Computed values

formula; symmetry; case; method; remark; result
Ba3YPtRuO9; C2/m; -; r2SCAN shifted to the HSE06 gap; -; direct absorption at 589 nm 9.2 per μm
RbPbPS4; No. 19; at 300 K; r2SCAN+rVV10; -; median speed (heat carriers along the best direction) 1.2 km/s
AgCuPtO4; Imma; -; r2SCAN; -; "Curie temperature 84 K; mean field temperature 95 K; Curie Weiss temperature 95 K"
CaAg6F12; No. 2; -; HSE06; -; calculated band gap 1.60 eV
melt-quenched amorphous B28Fe72; -; -; r2SCAN; a learned potential made the glass; Young's modulus 178.349 GPa
C2H6Ag2N12; No. 15; holes; r2SCAN + SOC; The undoped crystal's own electrons and holes change the coefficient by 10 μV/K or more up to 10¹⁸ per cm³ at 600 K and up to 10¹⁹ at 900 K, and the second set's often at heavier doping and lower temperature too. Those values hang on the gap, and on giving electrons and holes the same relaxation time. r2SCAN usually makes a gap too narrow. HSE06 gives these bands a gap of 1.70 eV; Seebeck coefficient at 300 K (doping 1e+21 per cm³) 46 μV/K
Sr2ZnO3; Pnma; V on Zn's site, in the growth that favours it most; r2SCAN with HSE06 band edges; -; formation energy with Fermi level in mid gap 0.62 eV
UPt2Si2; No. 12; -; r2SCAN; -; "field gradient Vzz (Pt) -9.06 ×10²¹ V/m²; field gradient's asymmetry (Pt) 0.56; field gradient's asymmetry (Si) 0.50"
Sr3SnRuO7; No. 107; -; r2SCAN; -; Curie temperature 83 K
Pm-3m ZrRh3(111) on Cmc21 Si2N2O(100); -; -; r2SCAN+rVV10; this method failed a lab check: work of separation; work of separation 2.95 J/m²
glassy Al0.33Ge0.28Si0.26La0.13O1.77; -; -; r2SCAN+U with HSE06's shift; a learned potential made the glass; "calculated Tauc gap 5.406 eV; refractive index at 633 nm 1.692"
ZnBe3Se4; No. 215; -; r2SCAN; -; "largest Pockels coefficient 0.33 pm/V; largest n3r 4.62 pm/V; largest n3r over the permittivity along the field 0.57 pm/V"
Sr2IrCuC; No. 123; -; r2SCAN; -; "field gradient Vzz (Ir) -92.0 ×10²¹ V/m²; field gradient's asymmetry (Ir) 0.00"
MgSnN2; I-42d; interstitial N; r2SCAN with HSE06 band edges; -; classical barrier to nonradiative capture (electron capture at charge +2) 0.17 eV
RuOsP4; No. 10; -; r2SCAN; -; "field gradient Vzz (Os) 41.0 ×10²¹ V/m²; field gradient's asymmetry (Os) 0.70"
Sc5Co4Sn; P4/mmm; -; r2SCAN + SOC; -; "magnetic anisotropy constant -0.11 MJ/m³; magnetic anisotropy energy -0.028 meV per magnetic atom"
CaCuTeF; P4/nmm; electrons; HSE06 + SOC; -; "Seebeck coefficient at 600 K (doping 1e+18 per cm³) -719 μV/K; Seebeck coefficient at 600 K (doping 1e+19 per cm³) -521 μV/K; Seebeck coefficient at 600 K (doping 1e+20 per cm³) -326 μV/K; Seebeck coefficient at 600 K (doping 1e+21 per cm³) -155 μV/K"
K3Ir(CN)6; No. 60; -; r2SCAN; -; "field gradient Vzz (Ir) -2.67 ×10²¹ V/m²; field gradient's asymmetry (Ir) 0.17; quadrupole coupling size (Ir) 52.6 MHz; highest NQR line (Ir) 26.4 MHz"
Li4Ba3Sn8; No. 12; -; HSE06 + SOC; -; "undoped Seebeck coefficient (second, 300 K) -15 μV/K; undoped Seebeck coefficient (second, 600 K) -20 μV/K; undoped Seebeck coefficient (second, 900 K) -12 μV/K"
Mg2ScMoO6; No. 1; -; r2SCAN+U; -; "rms displacement at 298 K (Mo, a) 0.057 Å; rms displacement at 298 K (Mo, b) 0.055 Å; rms displacement at 298 K (Mo, c) 0.056 Å; rms displacement at 298 K (O, a) 0.072 Å; rms displacement at 298 K (O, b) 0.073 Å; rms displacement at 298 K (O, c) 0.076 Å"
Mn3CoIr12; P4/mmm; -; r2SCAN + SOC; -; "magnetic anisotropy constant -4.16 MJ/m³; magnetic anisotropy energy -1.4 meV per magnetic atom"
Pbcn Mo2C (010) on Pnnm FeSe2 (010); -; -; r2SCAN+rVV10 with HSE06 band edges; this method failed a lab check: a barrier's change between two metals on one substrate; "electron barrier 0.78 eV; hole barrier 0.77 eV"
Fm-3m PbSe (110) deposited on R-3 MgPSe3 (0001); -; -; r2SCAN+rVV10 with HSE06 band edges; this method missed its lab check; conduction offset (film less substrate) -0.83 eV
BaSnS3; No. 62; -; r2SCAN+rVV10 and r2SCAN; -; "hole Frohlich coupling 1.96; hole polaron binding 64 meV; hole polaron mass 1.8 m_e"
Ba3Np2O4N3; P-1; -; r2SCAN; -; "mean Bader charge (Ba) 1.53 e; mean Bader charge (Np) 2.43 e; mean Bader charge (O) -1.30 e; mean Bader charge (N) -1.41 e"
Pnma BiCuS2 (001) deposited on Cmcm SnSe (010); -; -; r2SCAN+rVV10 with HSE06 band edges; this method missed its lab check; conduction offset (film less substrate) -0.45 eV
glassy Ge24Sb24Si21Te31; -; -; r2SCAN with HSE06's shift; "a learned potential made the glass; this method failed a lab check: Tauc gap, between like materials"; calculated Tauc gap 0.549 eV
ScRh2IrB; No. 123; -; r2SCAN; -; field gradient Vzz (Rh) -2.49 ×10²¹ V/m²
rhombohedral LaAlO3; -; F on the O site complexed with Mg on the Al site; PBE0; a level of F_O–Mg_Al may be missing; "transition level above valence band (+2/+1) 0.46 eV; transition level above valence band (+1/0) 0.58 eV"
TaNiPtCu; No. 119; -; r2SCAN; -; "quadrupole coupling size (Cu) 0.263 MHz; highest NQR line (Cu) 0.131 MHz"
Ca2MgWO6; P21/c; W vacancy, in the growth that favours it most; r2SCAN with HSE06 band edges; -; formation energy with Fermi level in mid gap 8.10 eV
2D heterostructure HfS2/BiTeCl; -; -; r2SCAN+rVV10 with HSE06 band edges; this method failed a lab check: barrier for holes; hole barrier from the lower sheet into the upper -0.293 eV